Zr at the Rh(111)/TaN(0001) coincidence interface with Ta-terminated WC-type TaN, 1.00 nm² of interface per solute atom, surface cell ratio 16:13, relative rotation 13.9°, residual TaN strain 1.5% / 1.5% / r2SCAN (remark: not checked against measurements; an idealized interface, with no sites tried inside the TaN; the host has moments that may be an artifact; the conductor would break within itself first) / free-surface segregation energy from a substitutional site in bulk Rh (negative if bound) (solute on the Rh fracture surface) -0.33 eV
cubic HfC [Fm-3m] / r2SCAN / Bader charge of Hf (on the site beside 6 C) 2.01 e / Bader charge of C (on the site beside 6 Hf) -2.01 e
(Mg, Ge) co-doped layered hexagonal GaN with 25% Mg and 25% Ge on the cation sites, layers held flat, fully relaxed, single Ga<sub>24</sub>Mg<sub>12</sub>Ge<sub>12</sub>N<sub>48</sub> SQS / r2SCAN (remark: not checked against measurements) / lattice constant a 3.365 Å / lattice constant c 4.551 Å
Ni adatom on Al(110) / transition-state theory on PBEsol with r2SCAN+rVV10's prefactor (remark: the same calculation in r2SCAN+rVV10 missed its lab check on barriers; the adatom is metastable, as it's lower once it enters or rearranges the surface; the prefactor is assumed, and may be tenfold off) / rate per path of exchange with a surface atom (25 °C) 140000 s⁻¹ / rate per path of exchange with a surface atom (100 °C) 4.3e+06 s⁻¹ / rate per path of exchange with a surface atom (250 °C) 2.3e+08 s⁻¹ / rate per path of exchange with a surface atom (400 °C) 2e+09 s⁻¹